Calculated properties

At the r²SCAN level, an O atom (bonded to 3 In and 1 Zn; 3.33 Å from the defect) at an O vacancy holding one H (charge +1; as H on metal; the missing O was bonded to 1 In, 2 Ga and 1 Zn; nearest metals Ga at 1.8 Å, Zn at 2.1 Å, In at 2.3 Å, Ga at 2.3 Å and Ga at 3.4 Å) in amorphous InGaZnO4 (remark: not checked against measurements; a learned potential made the glass; without the cell's charged background, about 0.2 eV higher per unit of positive charge; with the core hole its sign may differ) shows an initial-state contribution to the O 1s binding energy shift from the average over O atoms in the defect-free film of 0.02 eV and an initial-state oxygen 1s core-electron binding energy minus that of the same atom without the defect of 0.09 eV.
According to HSE, fluorine incorporated on the oxygen sublattice in cubic Y2O3 (lowest-energy structure taken separately for each charge) (remark: not checked against measurements) has a relaxation volume (charge state +1, electron reservoir at the VBM) of 1.1 Å³, a ΔV_rel (q = +1, EF = EC) of 5.8 Å³, a minimum dE_f/dε over defect orientations for biaxial tensile strain in the (001) plane, q = +1, EF at the VBM of -15 meV/%, a (dE_f/dε_∥)_max over orientations, (001) biaxial strain, tension positive, q = +1, EF = E_VBM of -2 meV/%, a rate of change of the formation energy with uniaxial-stress tensile strain along [110], q = +1, Fermi energy at the valence band edge, lowest value over orientations of -8 meV/% and a formation energy change per unit tensile strain under [110] uniaxial stress, highest value over orientations, q = +1, EF at the valence band maximum of 6 meV/%.
At the PBEsol + dilute-defect thermodynamics with r2SCAN vibrations level, nickel on the silicon site in NiSi2 [Fm-3m] (remark: not checked against measurements; which defect holds an off-stoichiometry is unsure) shows a base-10 logarithm of the equilibrium number of defects per lattice site at 400 °C in the stoichiometric compound of -5.8, a log₁₀ of the thermal-equilibrium defect concentration per lattice site at 400 °C for an 0.2 at.% Ni excess of -2.7 and a log₁₀ of the thermal-equilibrium defect concentration per lattice site at 400 °C for an 0.2 at.% Si excess of -10.3.
At the RPBE level, the bcc Mo(110) / 7.1 C atoms per nm² / bcc W(110) junction (stacking listed from the bottom, up to 0.3% strain, close-packed rows aligned) (remark: the same calculation in r2SCAN missed its lab check; an idealized interface; a lower structure may exist) shows a lowest work of separation over all cuts of 4.46 J/m².
At the rev-vdW-DF2 level, the band of the symmetric O-H stretch of hydrogen-bonded OH2 bonded to Zn (4 modes per cell) on hydroxylated wurtzite ZnO(10-10), with 3.0 terminal OH, 3.0 bridging OH and 3.0 H2O per nm² (1.3 nm² cell) (remark: such values missed their lab check in r2SCAN+rVV10) shows a harmonic band position averaged over modes with intensities as weights of 2923 cm⁻¹.
At the r2SCAN on r2SCAN+rVV10 geometries level, 2H-WSe2 (P63/mmc) with Nb on 2% of the W sites (3.2×10²⁰ cm⁻³) (bulk layered crystal, periodic array of neutral dopants, at the undoped r2SCAN+rVV10 lattice, no spin-orbit coupling) (remark: the same calculation in HSE06 missed its lab check; the sampled k-points may miss some valleys) shows an optical m* for p-type carriers of 0.882 mₑ and an unscreened free-carrier plasma energy of 0.710 eV.
According to PBE0-D3(BJ)/SMD//B3LYP-D4 with 12 explicit outer waters, the aqueous half-reaction [SnF2(OH)4]²⁻ + 2 H⁺ + 2 e⁻ ⇌ [SnF2(OH)2]²⁻ + 2 H2O (remark: the method's mean absolute error on like measurements is 0.19 V) has a standard reduction potential vs. SHE of 0.08 V.
At the ωB97M-V//r2SCAN+rVV10 level, NEt3 adsorbed on 4H-SiC(0001), with one OH on each top Si atom (coverage 1.02 per nm², intact) (remark: not checked against measurements; an idealized termination) shows an adsorption energy (negative if bound) of -0.65 eV.
According to ωB97X-D3(BJ), gaseous MoPhF5⁺ (doublet, rearranged, cation of: pentafluoro(phenyl)molybdenum) has a Hirshfeld charge on Mo of 1.18 e, a lowest Hirshfeld (stockholder) charge at any one fluorine centre of -0.13 e, a most positive stockholder (Hirshfeld) charge of any F atom of -0.03 e, a net Hirshfeld spin population at the Mo site of 0.78, a min. Hirshfeld spin on one F atom of 0.00 and a maximum Hirshfeld atomic spin population for F of 0.07.
According to ωB97M(2) with measured sublimation enthalpies, the reaction RhCl(PF3)2(g) + 2 N2O(g) → Rh(s) + 2 POF3(g) + 1/2 Cl2(g) + 2 N2(g) (remark: the same calculation in ωB97M-V missed its lab check) has an enthalpy of reaction at 298 K of -6.90 eV.
At the r2SCAN + T-matrix and Boltzmann transport level, hafnium incorporated on the tin sublattice in tetragonal rutile SnO2 (uncharged defects at 1E20/cm3, mean over crystal directions) (remark: this method missed its lab check) shows a lattice thermal conductivity κL at 300 K for a boundary mean free path of 20 nm of 11.0 W m-1 K-1, a lattice thermal conductivity κL at 300 K for a boundary mean free path of 100 nm of 19.9 W m-1 K-1 and a lattice thermal conductivity κL at 300 K for a boundary mean free path of 1000 nm of 30.3 W m-1 K-1.
According to r2SCAN + harmonic transition-state theory, O vacancy in the vicinity of the a-SiO2/a-HfO2 interface (0.3 Å into the amorphous HfO2 from interface 1, total charge 0, reaction: the O vacancy + H2 → 2 H on its cations) (remark: one path at one site in one model; the H2 is bound to the site; the reactants have a lower arrangement; only H's modes are counted; no tunnelling; not checked against measurements) has a forward kinetic isotope effect, kH/kD, at 125 °C of 2.6 and a forward kinetic isotope effect, kH/kD, at 400 °C of 2.1.
At the ωB97M(2)//PBE0-D3(BJ) level, the gas-phase reaction TaCl5 → TaCl4 + Cl shows a BDE at 298 K of 351.8 kJ/mol.
According to r2SCAN+rVV10, a 4-layer stack of BN in Ab Ba Ab Ba stacking (stacking written from the bottom layer up, anion sites capitalized) (remark: not checked against measurements) has a CBM weight on layer 1 from the bottom of 11 %, a CBM weight on layer 2 from the bottom of 39 %, a CBM weight on layer 3 from the bottom of 39 % and a CBM weight on layer 4 from the bottom of 11 %.
At the r2SCAN+rVV10 level, Cl on an inner site of N in free-standing monolayer MoSi2N4 (remark: not checked against measurements) shows a formation energy when neutral (from Cl2 gas and N2 gas) of 3.89 eV.
According to scalar-relativistic LDA, an isolated pair of neutral Mo and La atoms (lowest electronic state found, relative to the separate atoms) (remark: not checked against measurements) has an interaction potential at an internuclear distance of 0.8 Å of 631.1 eV, an interaction potential at an internuclear distance of 0.9 Å of 397.0 eV, an interaction potential at an internuclear distance of 1 Å of 251.4 eV, an interaction potential at an internuclear distance of 1.1 Å of 157.5 eV, an interaction potential at an internuclear distance of 1.2 Å of 98.68 eV and an interaction potential at an internuclear distance of 1.3 Å of 60.76 eV.